DFT results

Fr2PtSb2 (010) in Cmcm
functional: r2SCAN+rVV10
ionization energy: 2.41 eV

LiCaP in P63/mmc
functional: r2SCAN
theoretical density: 2.24 g/cm3
cohesive energy: 3.52 eV atom⁻¹

ReRuIr2 in P-6m2
functional: r2SCAN
modulus of elasticity in shear: 204 GPa
E: 518 GPa

Na3TmSb2 in Ia-3
functional: r2SCAN
formation energy per atom: -0.80 eV atom⁻¹

CrNbO5 in P4/n
functional: r2SCAN+U+rVV10
volume: 12.7 Å^3/atom

CuGa3Rh2S8 in C2/m, no spin
functional: r2SCAN+rVV10
theoretical Eg: 1.01 eV

Au2GaSi2 in Pmm2
functional: r2SCAN
formation energy per atom: 0.12 eV atom⁻¹

NbV2O6 in P21
functional: r2SCAN+U
theoretical min. direct gap: 0.87 eV

MgZnTe2 (102) in I-42d
functional: r2SCAN
surface energy γ: 0.34 J/m^2

Zn3AlSb3 in C2/c
functional: r2SCAN+rVV10
volume: 25.4 Å^3/atom

Cr2ZrO4 in I41/a
functional: r2SCAN
bulk modulus K: 207 GPa

NiTiMoO6 in Pbcn
functional: r2SCAN
theoretical density: 5.28 g/cm3
energy relative to competing phases: 6 meV per atom
cohesive energy: 5.89 eV atom⁻¹

Cd2SeI2 in I-4m2
functional: r2SCAN+D4
remark: the crystal is unstable
energy required to liberate iodine as a solid: 1.05 eV per I atom

ScAlSiO5 in P-1
functional: r2SCAN
volume: 10.8 Å^3/atom

NiSi3 in P63/mcm
functional: r2SCAN
theoretical density: 3.84 g/cm3
energy relative to competing phases: 544 meV per atom
cohesive energy: 4.38 eV atom⁻¹
density of states at the Fermi level: 0.47 per eV per atom

La4Co5Ru in C2
functional: r2SCAN
net spin moment: 0.00 μB per atom

Cs4Ag2VPS8 in F222
functional: HSE06
formation energy per atom: -0.98 eV atom⁻¹

MoCu6 in P-1
functional: r2SCAN
formation energy per atom: 0.05 eV atom⁻¹

Ba2Sr3(BO3)3Cl in C2221
functional: r2SCAN
modulus of elasticity in shear: 21 GPa
E: 58 GPa

MgFeMo2O8 in P2, double counting: following, bands: pbesol, kelvin: 600
functional: PBEsol+DMFT at 600 K, paramagnetic
Eg (DMFT, paramagnetic): 1.1 eV
largest dynamically screened local magnetic moment along a single axis in the paramagnetic phase (DMFT): 3.79 μ_B
largest DMFT instantaneous local moment m_inst along the spin quantisation axis: 3.83 μ_B

K2SrTc2O5F2 in I4/mmm
functional: HSE06
theoretical min. direct gap: 2.88 eV

Co2IBr3 in P2221
functional: r2SCAN+U
largest local moment: 2.60 μ_B
saturation magnetisation μ_0M_s: 0.00 T
energy change from FM to the most stable non-FM ordering: -25 meV per magnetic atom

WS4 in P21
functional: r2SCAN+rVV10
theoretical density: 4.68 g/cm3
energy relative to competing phases: 30 meV per atom
cohesive energy: 4.66 eV atom⁻¹

ScIn5S4 in Pm
functional: r2SCAN+rVV10
theoretical Eg: 0.00 eV